First-principles data

Compound	Method	Minimum interfacial distance [Å]	Interface dipole potential step ΔV [eV]
film of bcc Cs (110) on monoclinic Bi₂Se₃O₁₀ (110)	r2SCAN+rVV10	2.77	-2.55
P21/m HfTe3(001) on C2/m As2Te3(201)	r2SCAN+rVV10	3.50	0.201
film of tetragonal TiAl₃ (112) on orthorhombic Ge₂ON₂ (110)	r2SCAN+rVV10	2.04	-0.253
film of hexagonal Ti₂AlC (0001) on PbFCl-type LaSF (001)	r2SCAN+rVV10	2.34	0.539
Fm-3m NbN(100) on Pnma YCuS2(100)	r2SCAN+rVV10	2.42	-1.16
film of cubic Mo₃Ga (110) on rhombohedral AlF₃ (112̄0), lattice match 3	r2SCAN+rVV10	2.11	-1.30
film of fcc Cu (111) on tetragonal CuGaSe₂ (101)	r2SCAN+rVV10	2.29	-0.0720
film of 3C-Ag (110) on orthorhombic TlF (100)	r2SCAN+rVV10	2.86	0.901
film of 3C-Ag (111) on rhombohedral KBrO₃ (112̄0)	r2SCAN+rVV10	2.46	0.810
film of MAX-phase Zr₂InN (0001) on tetragonal Ba₃SiO₅ (110)	r2SCAN+rVV10	2.10	4.00
film of B2 ThTe (110) on antifluorite K₂S (110), lattice match 2	r2SCAN+rVV10	3.16	1.18
Pm-3m SmRh(110) on Fm-3m GeTe(110)	r2SCAN+rVV10	2.46	-1.19